Formula, Space group, System, experiment, Theory, Remark, Result
AlScN2, I4_1/amd, -, -, rev-vdW-DF2, -, calculated smallest valence-to-conduction band gap at the same k-point 1.060 eV
Ga6In2Te2SbSe5, P3m1, mid pair, -, PBE+D3(BJ), -, energy of the pair relative to the two isolated defects 0.467 eV
W2Nb2S3Se5, P3m1, "neutral antisite Se on the S sublattice (site 3 of 3), 36 atoms/cell", -, PBE+D3(BJ), doubtful, DOS within ~0.4 eV of EF 0.368 states/eV per atom
Mo4SSe7, Pm, "neutral vacant Se site (site 2 of 7), 24 atoms/cell", -, DFT-PBEsol, -, calculated largest energy gap near the Fermi level 0.246 eV; calculated occupied-unoccupied gap 0.246 eV
AgAu, R-3m, "(11-20)-oriented surface, 8.8-Å-thick slab", -, SevenNet-0 (machine-learned potential), -, surface formation energy 0.87 J/m^2
C40 CrSi2, -, "(0001)-oriented surface, 4.2-Å-thick slab", CrSi2 (P6222): work function = 3.9 eV (approximate mid-value of reported values), DFT-PBE, doubtful, vacuum work function 4.35 eV
Mg3PAs, Cmme, -, -, DFT-PBEsol, -, calculated bandgap 0.42 eV
SnSiO4, Cmmm, "(010) surface, 6.4 Å film", -, DFT-PBE, -, calculated smallest valence-to-conduction band gap at the same k-point 1.837 eV
Al2Sc3N5, C2/m, "(100)-oriented surface, 6.9-Å-thick slab", -, DFT-PBE, -, conduction band minimum below the vacuum level 3.03 eV
Pd3Ir, Pm-3m, -, -, PET-OMat-S (machine-learned potential), -, shear sound speed (polycrystalline) 2.261 km/s; Debye temperature from elastic constants 306.3 K
Cu, Fm-3m, "(001)-oriented surface, 8.9-Å-thick slab", Cu (Fm-3m): mean surface energy = 1.725 J/m², DFT-PBE, doubtful: it includes the strain energy of another functional's geometry, surface formation energy 1.45 J/m^2
GaAl3As4, R3m, -, -, DFT-PBEsol, -, cell parameter a 4.015 Å; unit-cell edge length c 39.31 Å
SnCdLi2Ge2, R3m, "neutral vacant Cd site, 24 atoms/cell", -, DFT-PBE, -, DOS within ~0.4 eV of EF 0.233 states/eV per atom
MgSrF4, Cmc2_1, "(010)-oriented surface, 7.4-Å-thick slab", -, DFT (LDA), doubtful: it includes the strain energy of another functional's geometry, surface formation energy 0.58 J/m^2
NbTaAsP, Imm2, "(010)-oriented surface, 6.8-Å-thick slab", -, RPBE, doubtful: it includes the strain energy of another functional's geometry, surface formation energy 2.19 J/m^2
4H-Ge, -, "neutral monovacancy (site 2 of 2), 32-atom cell, chemical potentials of the pure elements", -, DFT-PBE, doubtful, defect formation energy 2.17 eV
double perovskite OsNaBa2O6, -, "Rb at the Ba position, 1/8 substitution", -, DFT-r2SCAN, -, maximum local spin moment 0.325 μ_B
InAlO3, P63/mmc, -, -, DFT-HSE06, -, calculated largest energy gap near the Fermi level 4.098 eV; calculated occupied-unoccupied gap 4.098 eV
GaSb, -, "film with its surfaces parallel to the (100) planes, roughly 11 Å in thickness, outermost Sb sites occupied by As", -, vdW-DF-cx, -, DOS within ~0.2 eV of EF 0.427 states/eV per atom
InSc2N3, P-3m1, "(10-10)-oriented surface, 11.2-Å-thick slab", -, DFT-PBE, -, calculated smallest valence-to-conduction band gap at the same k-point 0.368 eV
AuPd, P4/nmm, "(110)-oriented surface, 6.1-Å-thick slab", -, DFT-PBE, -, nearest-neighbor distance averaged over all atoms 2.805 Å; film thickness measured between the outermost atomic centers 4.108 Å; shortest interatomic distance d_min 2.762 Å
CuNiCo, I4mm, "(110)-oriented surface, 5.3-Å-thick slab", -, DFT-r2SCAN, -, DOS within ~0.2 eV of EF 0.965 states/eV per atom; degree of spin polarisation around EF -68.13 %; maximum local spin moment 2.067 μ_B
SnTiO4, P6_3mc, -, -, MACE-MPA-0 (machine-learned potential), doubtful: the cell and its end members may not have kept one structure, enthalpy of mixing ΔH_mix from the P63/mmc end members TiO2 and SnO2 -53.81 meV per atom
Au4NiFe3, P2/m, -, -, LDA (VWN), -, DOS within ~0.4 eV of EF 0.918 states/eV per atom; degree of spin polarisation around EF -58.51 %; maximum local spin moment 2.728 μ_B